DFT results

- an extra Rh atom in hydrogenated amorphous silicon carbonitride (SiCN:H) with 39% H, mean over cells' lowest sites: DD-PBE0 on r²SCAN geometries (remark: not checked against measurements; the glass is a bond-switching model) transition level ε(+2/+3) measured from the VBM 0.44 eV, transition level ε(+1/+2) measured from the VBM 0.66 eV, transition level ε(0/+1) measured from the VBM 2.86 eV, transition level ε(-1/0) measured from the VBM 3.11 eV
- wurtzite AlN (P63mc), Y on Al's site next to a vacancy of Al, in its lowest form at each charge: DD-r²SCAN (remark: its two charges lie on unlike sites or axes; not checked against measurements) transition level ε(-3/-2) measured from the VBM 3.49 eV, ∂(ε(-2/-3) − E_VBM)/∂P 22 meV/GPa, pressure coefficient of the energy separation from the (-2/-3) level up to the CBM 22 meV/GPa